{"compound": "tetragonal Ti2Ni2In", "space_group": "P42/mnm, no. 136", "method": "DFT (r2SCAN)", "calculated energy band gap [eV]": 0.00}
{"compound": "Ca2ScPaN4", "space_group": "P2/m", "method": "DFT (r2SCAN)", "shortest Pa–N bond length [Å]": 2.25, "shortest Sc–N bond length [Å]": 2.28, "shortest Ca–N bond length [Å]": 2.51}
{"compound": "monoclinic Y3Pt2Ga4", "space_group": "C2/m, no. 12", "method": "DFT (r2SCAN)", "Re εr at 633 nm wavelength": -3.8, "imaginary part of the dielectric function at 633 nm": 19}
{"compound": "tetragonal Ti5NbSb2", "space_group": "P-4m2, no. 115", "method": "DFT (r2SCAN)", "magnetisation μ0M [T]": 0.36, "P(EF) [%]": -10}
{"compound": "cubic GeV4Se4S4", "space_group": "F-43m, no. 216", "method": "r2SCAN shifted to the HSE06 gap", "α_dir(589 nm) [per μm]": 23, "photovoltaic efficiency limit of a 0.5 μm film from direct optical transitions [%]": 23.9}
{"compound": "K2MgVBr6", "space_group": "P21/c", "method": "r2SCAN+U+rVV10", "average on-site plus induced spin moment μs per V [μ_B]": 3}
{"compound": "NbMn4P2", "space_group": "P42/mnm", "method": "DFT (r2SCAN)", "shortest Mn–P bond length [Å]": 2.26, "shortest Nb–P bond length [Å]": 2.77}
{"compound": "AgAu10Ga2", "space_group": "Fmmm", "method": "DFT (r2SCAN)", "400–700 nm absorption cross section per volume of a sphere in water in the small-particle limit [μm²/μm³]": 24, "700–1350 nm absorption cross section per volume of a sphere in water in the small-particle limit [μm²/μm³]": 3.2}
{"compound": "orthorhombic K3I2Br", "space_group": "Immm, no. 71", "method": "r2SCAN+rVV10", "me* [mₑ]": 0.36}
{"compound": "monoclinic C15H12N2O2", "space_group": "P21, no. 4", "method": "hybrid DFT (HSE06)", "calculated minimum vertical gap between the valence and conduction bands [eV]": 3.66, "calculated SOC-corrected band gap [eV]": 3.53}
{"compound": "NH4CN7", "space_group": "P21", "method": "r2SCAN+rVV10 shifted to the HSE06 gap", "RI at 589 nm (vibration direction 33° from a)": 1.47, "refractive index along the b axis at 589 nm": 1.77, "refractive index at 22° from [001] at a wavelength of 589 nm": 2.16}
{"compound": "hexagonal La2Ni", "space_group": "P-62m, no. 189", "method": "DFT (r2SCAN)", "imaginary dielectric function ε2 (interband only) at 0.5 eV": 74, "imaginary dielectric function ε2 (interband only) at 0.75 eV": 45, "imaginary dielectric function ε2 (interband only) at 1 eV": 40, "imaginary dielectric function ε2 (interband only) at 1.25 eV": 35, "imaginary dielectric function ε2 (interband only) at 1.5 eV": 27, "imaginary dielectric function ε2 (interband only) at 2 eV": 23}
{"compound": "tetragonal Zr6RuPt", "space_group": "I4/mmm, no. 139", "method": "DFT (r2SCAN)", "average QTAIM atomic volume of Zr [Å^3]": 19.1, "average QTAIM atomic volume of Ru [Å^3]": 23.4, "average QTAIM atomic volume of Pt [Å^3]": 25.2}
{"compound": "trigonal Fr2CeCl6", "space_group": "P-3m1, no. 164", "method": "r2SCAN+U", "energy above hull (E_hull) [meV atom⁻¹]": 0.0, "crystal density [g/cm3]": 4.27}
{"compound": "Ba2ZnO3", "space_group": "C2/c", "method": "DFT (r2SCAN)", "electron density-of-states effective mass [mₑ]": 0.39, "Nc at 300 K [per cm³]": 6e+18, "energy separation to the next conduction band [eV]": 0.48, "effective mass of a hole (m*h) [mₑ]": 3.3, "valence-band density-of-states effective mass [mₑ]": 6.9, "Nv at 300 K [per cm³]": 4.5e+20}
{"compound": "monoclinic SrMgAmRuO6", "space_group": "Pc, no. 7", "method": "DFT (r2SCAN)", "ΔEf [eV atom⁻¹]": -2.54}